## MnGa2Al2 (#224)
r2SCAN meta-GGA results
shear modulus: 65 GPa
elastic modulus (E): 156 GPa

## Hf2ZrN4 (Cmcm)
r2SCAN meta-GGA results
shear modulus: 139 GPa
elastic modulus (E): 351 GPa

## ZnMn4N5 (I4/m)
r2SCAN meta-GGA results
shear modulus: 130 GPa
elastic modulus (E): 327 GPa

## Ti3WC4 (#194)
r2SCAN meta-GGA results
shear modulus: 218 GPa
elastic modulus (E): 526 GPa

## Sc5Zr4TiCo5Ni5As10 (#160)
r2SCAN meta-GGA results
shear modulus: 81 GPa
elastic modulus (E): 204 GPa

## Rb3CuO2 (#92)
r2SCAN+U results
shear modulus: 10 GPa
elastic modulus (E): 28 GPa

## TiNbO4 (#7)
r2SCAN+U results
shear modulus: 74 GPa
elastic modulus (E): 197 GPa

## Bi2Al4O9 (Pbam)
r2SCAN+rVV10 results
shear modulus: 80 GPa
elastic modulus (E): 198 GPa

## TiNb2O6 (#136)
r2SCAN meta-GGA results
shear modulus: 97 GPa
elastic modulus (E): 257 GPa

## BePdO2 (P42/mmc)
r2SCAN meta-GGA results
shear modulus: 79 GPa
elastic modulus (E): 210 GPa

## BSF (#186)
r2SCAN+rVV10 results
shear modulus: 32 GPa
elastic modulus (E): 78 GPa

## FeTe (#67)
r2SCAN meta-GGA results
shear modulus: 13 GPa
elastic modulus (E): 30 GPa

## Sn2TeSe (P21)
r2SCAN+rVV10 results
shear modulus: 17 GPa
elastic modulus (E): 43 GPa

## YAlB4 (#65)
r2SCAN meta-GGA results
shear modulus: 159 GPa
elastic modulus (E): 368 GPa

## MgSc5S6 (#164)
r2SCAN meta-GGA results
shear modulus: 57 GPa
elastic modulus (E): 144 GPa

## Li2SiN4S (#82)
r2SCAN meta-GGA results
shear modulus: 97 GPa
elastic modulus (E): 234 GPa

## VO2 (#60)
r2SCAN meta-GGA results
shear modulus: 96 GPa
elastic modulus (E): 249 GPa

## LiTa3O8 (C2/c)
r2SCAN meta-GGA results
shear modulus: 69 GPa
elastic modulus (E): 174 GPa

## ZrCoSn (#189)
r2SCAN meta-GGA results
shear modulus: 78 GPa
elastic modulus (E): 197 GPa

## Co6Ni8CuGa (#139)
r2SCAN meta-GGA results
shear modulus: 89 GPa
elastic modulus (E): 233 GPa

## Tc4Os4CN (#187)
GGA-PBEsol results
shear modulus: 241 GPa
elastic modulus (E): 603 GPa

## Mn2Ni8Ga3Al2Si (#99)
r2SCAN meta-GGA results
shear modulus: 52 GPa
elastic modulus (E): 142 GPa

## Ni3As (#82)
GGA-PBEsol results
shear modulus: 45 GPa
elastic modulus (E): 126 GPa

## K2GeH2 (#2)
r2SCAN meta-GGA results
shear modulus: 3 GPa
elastic modulus (E): 9 GPa